{"compound": "monoclinic Zr2GeO6", "space_group": "C2/c", "method": "r²SCAN", "crystallographic density Dx [g/cc]": 5.92, "cohesive energy [eV/atom]": 6.67}